orthorhombic KFeAlH₆ [Imma, orthorhombic] by DFT-r2SCAN → total releasable H₂ content by weight 4.73 %
rhombohedral LiFeAlH₆ [R3, rhombohedral] by DFT-r2SCAN → total releasable H₂ content by weight 6.31 %